Simulation summary

compound; symmetry; case; functional; remark; result; observed
FeB; -; film, in (010) orientation,, about 7 Å thick; PBE; doubtful; magnetic moment per atom 0.6 μB per atom; -
Sn2GeSi; R3m; (11-20) surface, 4.3 Å film, hydrogen-capped; PBEsol; -; theoretical band gap Eg 1.7 eV; -
(001)-oriented bcc In surface; -; 17.2 Å film; PBE; -; work function 3.6 eV; In (tetragonal, In type, I4/mmm): work function 4.08 eV
GaTe; -; neutral vacancy on the Te sublattice (V_Te) in a sheet, under +2.4% of biaxial strain in its plane, 36-atom cell, Te-rich; LDA; doubtful: it includes the strain energy of another functional's geometry; formation energy 2.9 eV; -